r2SCAN+rVV10 gives Hf3Nb2Se8Te2 (P3m1) (on the lattice of Hf3V2Se8Te2) a computed band gap of 0.00 eV.

PW91 predicts that AsBiLi2O8Pt4 (P4mm) has a computed band gap of 0.51 eV.

HSE06@PBE predicts that GeN8Si5 (R-3m) has a computed band gap of 3.75 eV.

DFT (PBEsol) predicts that NaScHf2O6 (Pmm2) (at 3 GPa) has a computed band gap of 3.08 eV.

DFT (PBE) gives Co4Pd3Ni (Amm2) (-3% biaxial strain in the (001) plane) a computed band gap of 0.00 eV.

GW (G0W0@PBE) gives Ge2SbScSe5 (P3m1) a computed band gap of 0.90 eV.

HSE06 hybrid DFT predicts that CGe (P63/mmc) has a computed band gap of 1.53 eV.

HSE06 hybrid DFT predicts that CaLiSb (P4/nmm) (biaxially strained by +1% in the (001) plane) has a computed band gap of 1.48 eV.

WC predicts that CGePbSi (Pm) (biaxially strained by +1.5% in the (001) plane) has a computed band gap of 0.00 eV.

SCAN gives SbGaN2 (P3m1) a computed band gap of 0.24 eV.

HSE06@PBE gives AlGaN2 (P3m1) a computed band gap of 4.22 eV.

rSCAN predicts that Si4TiW (Amm2) (uniaxial strain ∥ [001]: -3.6%) has a computed band gap of 0.00 eV.